Calculated properties

When a substrate-free Hf<sub>0.5</sub>Zr<sub>0.5</sub>O<sub>2</sub> film 6 cation layers thick, cut parallel to the (001) plane of the monoclinic P21/c crystal (Hf and Zr in alternate planes, 2×1 cell, bare, doped with 1 Si for Hf per 53 Å² cell, dopants in the outermost cation layer at the face with the lower vacuum level before doping) is calculated with r2SCAN+rVV10 (remark: this method missed its lab check; includes a lasting rearrangement of the host), the Si segregation energy relative to the slab centre (negative if favourable) is -1.531 eV per Si.
When a freestanding 6-cation-layer (100) slab cleaved from bulk C2/m β-Ga<sub>2</sub>O<sub>3</sub> (indexed on a 12.2 × 3.0 × 5.8 Å cell, 2×1 cell, bare, doped with 1 Si for Ga and 1 N for O per 35 Å² cell, dopants in the second cation layer) is calculated with LDA on r2SCAN+rVV10 geometries (remark: the same calculation in r2SCAN+rVV10 missed its lab check), the Si segregation energy relative to the slab centre (negative if favourable) is -0.142 eV per Si.